First-principles data

TPSS run on Ba2SrO3 [P-3m1] finished: CBM effective mass = 0.53 mₑ
DFT-PBEsol run on BaSrHfZrO6 [F-43m] finished: CBM effective mass = 0.48 mₑ
DFT-PBE run on Tl3AsS3 [R3m] finished: CBM effective mass = 0.48 mₑ
DFT-PBE run on trigonal Cs3Sb2Cl9 [P321], -1.5% biaxial strain in the (11-20) plane finished: CBM effective mass = 1.02 mₑ
PBE+D3(BJ) run on kochkarite (PbBi4Te7) [P-3m1], +1.6% uniaxial strain along [11-20] finished: CBM effective mass = 0.11 mₑ [lab value: PbBi4Te7 (P-3m1): electron mass 0.29 m_e (effective carrier mass, strongly degenerate n-type, plasma edge reflectivity)]
DFT (LDA) run on alpha-SnSe [Pnma], +1.2% biaxial strain in the (100) plane finished: CBM effective mass = 0.16 mₑ
GLLB-SC run on CdMgTe2 [P3m1], +1.6% biaxial strain in the (0001) plane, other dimensions held finished: CBM effective mass = 0.14 mₑ
PBEsol+U run on Cu2ZnSiTe4 [I-42m] finished: CBM effective mass = 0.18 mₑ
DFT-r2SCAN run on AlBP2 [P3m1], +2% biaxial strain in the (0001) plane finished: CBM effective mass = 0.40 mₑ
PBE+D3(BJ) run on Mg2Zn3O5 [Imm2], +1% uniaxial strain along [100] finished: CBM effective mass = 0.25 mₑ
DFT-PBEsol run on M'-YTaO4 [P2/c] finished: CBM effective mass = 1.66 mₑ
DFT-PBEsol run on Ga5Al3N8 [Cm] finished: CBM effective mass = 0.22 mₑ
DFT-PBE run on LuAl3N4 [P3m1] finished: CBM effective mass = 0.31 mₑ
r²SCAN+rVV10 run on Sn2Pb6Se5Te3 [Pm] (remark: doubtful) finished: CBM effective mass = 0.16 mₑ
DFT-PBEsol run on Na3Cl2I [P-3m1] finished: CBM effective mass = 0.36 mₑ
DFT-PBE run on TiSnPt2S8 [C2/m], +3.6% biaxial strain in the (001) plane finished: CBM effective mass = 0.44 mₑ
r²SCAN+D3(BJ) run on CaSrSn2O6 [Fm-3m] finished: CBM effective mass = 0.24 mₑ
DFT-PBEsol run on GaAl4P4As [R3m] finished: CBM effective mass = 0.33 mₑ
DFT-PBEsol run on Zn3In2GeO8 [Cm] finished: CBM effective mass = 0.19 mₑ
PBE+D3(BJ) run on Zn3SSeTe [P3m1], -0.75% biaxial strain in the (0001) plane finished: CBM effective mass = 0.11 mₑ
PBE+D3(BJ) run on In4GaAlP6 [Cm] finished: CBM effective mass = 0.09 mₑ
DFT-PBE run on Hf2GeO6 [Immm] finished: CBM effective mass = 0.53 mₑ
GLLB-SC run on Si3CO8 [C2], -0.75% biaxial strain in the (001) plane finished: CBM effective mass = 0.56 mₑ
revPBE+D3(BJ) run on SiO2 [Imma] finished: CBM effective mass = 0.61 mₑ [lab value: SiO2 (amorphous): electron mass 0.5 m_e (film, tunnelling effective mass, thermally grown thin oxide, Fowler-Nordheim tunnelling)]